substitutional S on Co sites at the Σ11 (113)[1-10] STGB in fluorite CoSi2, solute concentration per unit boundary area: 1.07 nm⁻² by PBEsol (remark: not checked against measurements) => lowest segregation energy relative to the same kind of site in bulk CoSi2 (negative if bound) -0.64 eV